Computed values

compound, space group, functional, D(E) averaged from about 0.2 eV below to about 0.2 eV above E_F [states/eV per atom], ⟨v_F⟩ [10⁵ m/s], spin polarization P close to the Fermi level [%], maximum local spin moment [μ_B]
Fe3Co, "Cmmm, #65", TPSS, 0.864, 3.392, 4.21, 2.342